When RhMnNi2Se8 (space group C2/m) is calculated with r2SCAN+rVV10 (remark: not the ground state), the mean distance from Ni to its 6 nearest neighbours is 2.395 Å and the mean distance from Mn to its 6 nearest neighbours is 2.475 Å. When Sc2IrNiPt2 (space group C2/m) is calculated with r²SCAN, the mean distance from Ni to its 6 nearest neighbours is 2.503 Å and the mean distance from Pt to its 6 nearest neighbours is 2.599 Å. We ran r²SCAN on TiCu2Ni3 (space group Imm2) and found that its mean distance from Ni to its 6 nearest neighbours is 2.455 Å. When Na2NiO3 (space group C2/m) is calculated with HSE06, the mean distance from Ni to its 6 nearest neighbours is 1.908 Å. When LaY2Fe4Ni5 (space group C2) is calculated with r²SCAN, the mean distance from Ni to its 6 nearest neighbours is 2.535 Å and the mean distance from Fe to its 6 nearest neighbours is 2.518 Å. We ran GGA-PBEsol on La18Ir3CoNi2 (space group P-1) and found that its mean distance from Ni to its 6 nearest neighbours is 2.791 Å.